With PBEsol on HSE06 geometries, we obtain for a silicon–beryllium defect pair ($\mathrm{Si_{C}}$–$\mathrm{Be_{C}}$) in diamond (C) (charge -1, spin 1/2, about C3v symmetry, nucleus: C with 4 C at 1.53 to 1.56 Å, 3.77 Å from the atom with the most spin, mean of 3 alike) an isotropic ¹³C hyperfine coupling a of 19.5 MHz, an axial ¹³C hyperfine coupling b (A∥ = a + 2b) of 2.87 MHz and a net spin on the atom (in its Voronoi cell) of 0.027 electrons.
Calculations on a scandium–chlorine defect pair ($\mathrm{Sc_{Si}}$–$\mathrm{Cl_{C}}$) in 4H-SiC (4H polytype, charge +1, spin 1/2, on the quasi-cubic site of C and the quasi-cubic site of Si, about Cs symmetry, nucleus: C with 4 Si at 1.87 to 1.89 Å, 4.37 Å from the atom with the most spin, mean of 2 alike) with HSE06 hybrid DFT yield an isotropic ¹³C hyperfine coupling a of 36.0 MHz, an axial ¹³C hyperfine coupling b (A∥ = a + 2b) of 1.25 MHz, a net spin on the atom (in its Voronoi cell) of 0.016 electrons, a net s spin on the atom (in its PAW sphere) of 0.005 electrons and a net p spin on the atom (in its PAW sphere) of 0.006 electrons.